DFT results

- MnP-type platinum monogermanide, for T = 300 K: r2SCAN (remark: metallic, and in good metals electrons carry most of the heat; the lattice part leaves out scattering by electrons, so may be too high) electronic thermal conductivity κe at room temperature estimated using the Wiedemann-Franz law 33 W/(m K), κL along a 1.9 W/(m K), b-axis lattice thermal conductivity 2.9 W/(m K), LTC along the c-axis 2.4 W/(m K)
- Ti5Ge4 [Pnma], for T = 300 K: r2SCAN (remark: metallic, and in good metals electrons carry most of the heat; the lattice part leaves out scattering by electrons, so may be too high) carrier thermal conductivity LσT at room temperature calculated with PBEsol 6.9 W/(m K), κL 5.3 W/(m K), κ_lat without phonon-isotope scattering 5.5 W/(m K), lattice thermal conductivity at a crystallite size of 100 nm 3.6 W/(m K), thermal diffusivity due to phonons 2.2 mm²/s, isochoric volumetric heat capacity 2.36 MJ/(m³ K), anharmonic phonon linewidth as a percentage of phonon frequency (weighted by heat capacity) 0.57
- trigonal V6C5, for T = 300 K: r2SCAN (remark: metallic, and in good metals electrons carry most of the heat; the lattice part leaves out scattering by electrons, so may be too high) carrier thermal conductivity LσT at room temperature calculated with PBEsol 13 W/(m K), lattice thermal conductivity κL of an individual 100 nm crystallite along the a axis 20 W/(m K), b-axis κph within one 100 nm crystallite 20 W/(m K), lattice thermal conductivity κL of an individual 100 nm crystallite along the c axis 18 W/(m K)
- CrB-type yttrium monosilicide, for T = 300 K: r2SCAN (remark: metallic, and in good metals electrons carry most of the heat; the lattice part leaves out scattering by electrons, so may be too high) electronic thermal conductivity κe at room temperature estimated using the Wiedemann-Franz law 31 W/(m K), κL along a 22 W/(m K), b-axis lattice thermal conductivity 16 W/(m K), LTC along the c-axis 21 W/(m K)